DFT results

According to r2SCAN-D4//ωB97X-D3(BJ), the gas-phase dissociation Nb(NtBu)(OH) → Nb(OH) + NtBu (remark: not checked against measurements; a ground state's spin is unsure) has a bond dissociation energy at 0 K of 5.17 eV. According to r2SCAN meta-GGA, Ni3Ti-type ZrPd3 (after r2SCAN structural relaxation) has a ⟨v_F⟩ of 5.93 ×10⁵ m/s. According to r2SCAN on r2SCAN+rVV10 geometries, the reaction Si-O + H2O → Si-OH + H-O of one molecule with one Si-O bond in compacted amorphous SiO2 (for one 1.65 Å Si–O bond chosen for its low-energy transition state, attacked Si coordinated by 4 O, leaving O by 2 Si, Si–O–Si angle 123°) (remark: the same calculation in r2SCAN+rVV10 missed its lab check on reaction energies; the glass is a bond-switching model) has a ΔE_rxn (vs. free molecule + empty glass, negative = favourable) of -0.69 eV. At the harmonic transition-state theory on r2SCAN+rVV10//rev-vdW-DF2 level, the reaction CH3N(CH)CH3* + O* → CH3N(C)CH3* + OH* on Ru(0001) (remark: the same calculation in rev-vdW-DF2 missed its lab check on barriers) shows a log₁₀(k_1/s⁻¹), forward step, per site with θ = 1 for each adsorbed reactant, T = 200 °C of 1.1, a log₁₀(k_1/s⁻¹), forward step, per site with θ = 1 for each adsorbed reactant, T = 300 °C of 3.3, a log₁₀(k_1/s⁻¹), forward step, per site with θ = 1 for each adsorbed reactant, T = 400 °C of 4.9 and a log10 of the reverse rate coefficient in s⁻¹ per surface site at 300 °C, for unit coverages of the reacting species of 2.6. At the B2GP-PLYP-D3(BJ)//ωB97X-D3(BJ) level, gaseous CoCp(CO) (name: carbonyl(cyclopentadienyl)cobalt) (remark: this method's mean absolute error is over its lab check's limit; a ground state's spin is unsure) shows an adiabatic ionization energy of 7.75 eV. According to rev-vdW-DF2, the reaction CH2NH2* → CH2NH* + H* on Mo(110) (remark: not checked against measurements) has a reaction energy for separately adsorbed reactants and products of -0.86 eV. According to scalar-relativistic r2SCAN, a neutral N atom interacting with a neutral Se atom in vacuum (lowest-energy state found, ratio of the interatomic potential to the unscreened nuclear repulsion) (remark: not checked against measurements) has a screening function Φ(R = 0.4 Å) of 0.111, a screening function Φ(R = 0.45 Å) of 0.0897, a screening function Φ(R = 0.5 Å) of 0.0730, a screening function Φ(R = 0.6 Å) of 0.0502, a screening function Φ(R = 0.7 Å) of 0.0355 and a screening function Φ(R = 0.8 Å) of 0.0248. At the HISS level, tantalum on a lattice site (Ta_Si) in diamond cubic Si (space group Fd-3m) (net spin moment: 0 μB for charge +1, 1 μB for charge 0) (remark: such values missed their lab check) shows a vertical optical emission energy, conduction band to defect, charge +1 before capture of 0.41 eV and a vertical absorption energy for exciting a valence band electron to the defect at charge +1 of 1.00 eV. According to HSE06 on r2SCAN geometries, an O atom (bonded to 1 Ga and 3 Zn; 3.53 Å from the defect) at an O vacancy (charge 0; the missing O was bonded to 4 Zn; nearest metals Zn at 1.7 Å, Zn at 1.8 Å, Zn at 2.0 Å, Zn at 2.1 Å and Zn at 2.8 Å) in a-InGaZnO (In:Ga:Zn = 1:1:4) (remark: such values missed their lab check; a learned potential made the glass) has a nuclear quadrupole coupling constant C_Q of ¹⁷O of 1.80 MHz. According to r2SCAN-D4//ωB97X-D3(BJ), the gas-phase dissociation SeH(SiMe3) → Se(SiMe3) + H (remark: not checked against measurements) has a bond dissociation energy at 0 K of 3.24 eV. According to ωB97M-V//PBE0-D3(BJ), the gas-phase reaction HfCp2Cl2 + HF → HfCpFCl2 + CpH (remark: not checked against measurements) has a 298 K reaction enthalpy of -29.8 kJ/mol, a G(products) − G(reactants) at 298 K and 1 bar of -46 kJ/mol, a G(products) − G(reactants) at 500 K and 1 bar of -56 kJ/mol and a G(products) − G(reactants) at 700 K and 1 bar of -66 kJ/mol. According to transition-state theory on optB88-vdW//r2SCAN+rVV10, the reaction O-H* + MoF6 → O-MoF5* + HF (with that O pulled off the surface) on amorphous HfO2 with 6.7 OH per nm² (1.19 nm² cell, gas at 10 Pa) (remark: r2SCAN+rVV10 missed its lab check on sticking probabilities; a higher saddle may lie on the way; a lower path may exist; one patch of a glass that a learned potential made; other bonds change too; with estimated vibrations) has a log10(k_rev/s⁻¹) at 250 °C of 7.5 and a log10 of the reaction probability per surface collision at 250 °C of 0.0.